Simulation summary

At the PET-MAD-S 1.6 (machine-learned potential) level, Pb5Sn2Te7 [#71] shows a lowest Γ-point phonon frequency excluding acoustic modes (imaginary reported as negative) of -48.15 cm-1.
At the PET-OMAD-S (machine-learned potential) level, Nb2Rh2TlSb [#122] shows a lowest Γ-point phonon frequency excluding acoustic modes (imaginary reported as negative) of 70.94 cm-1.